Compound	System	Theory	Remark	¹⁷O quadrupolar coupling constant C_Q [MHz]
InGaZnO4 (amorphous, quench rate = 3 K/ps)	O atom (bonded to 1 In and 2 Ga; 3.27 Å from the defect) at interstitial H (charge +1; as a hydroxyl; nearest metals Zn at 2.3 Å, In at 2.7 Å, In at 2.7 Å, In at 2.8 Å and Zn at 3.0 Å)	LAK on r2SCAN geometries	such values missed their lab check; a learned potential made the glass	4.49